Computed values

| Crystal | Symmetry | System | Method | Surface energy γ [J/m2] |
|---|---|---|---|---|
| LiZrRhSn | F-43m | (110) surface, 9.0 Å film | DFT (r2SCAN) | 1.62 |